Q: What does r²SCAN+rVV10 give for the reaction O-H* + O-SbCl2* → (O)2SbCl* + HCl (later ligand exchange; following O-H* + SbCl3 → O-SbCl2* + HCl; the grafted Sb is bonded to one O of the surface) on amorphous SiO2 with 4.1 OH per nm² (1.45 nm² cell) (remark: one patch of a glass that a learned potential made)?
A: The Sb-O bond length of the newly formed bond in the product is 1.98 Å.